Calculated properties

Within PET-OMat-S (machine-learned potential), Ge2HfSe2Te2 (C2/m) (remark: doubtful: it includes the strain energy of another functional's geometry) is found to have a formation energy of -0.4 eV/atom.